Simulation summary

Calculations on monoclinic Ir3Ni5Ta4 (C2/m) with r²SCAN yield a mean distance from Ir to its 12 nearest neighbours of 2.678 Å and a mean distance from Ni to its 12 nearest neighbours of 2.698 Å.